Within hybrid DFT (HSE06), a (11-20) slab of rhombohedral CaLaPTe in R3m (6.5 Å slab) is found to have a calculated E_gap of 1.2 eV. monoclinic Sc2Ni6Si in C2/m was studied in DFT (r2SCAN), where its calculated E_gap equals 0.0 eV.